When Ni5Bi3In4 (P3m1) is calculated with r²SCAN, the volume is 20.5 Å³/atom.

When VZrCN (R3m) (+0.5% uniaxial strain along [0001]) is calculated with TPSS, the volume is 10.7 Å³/atom.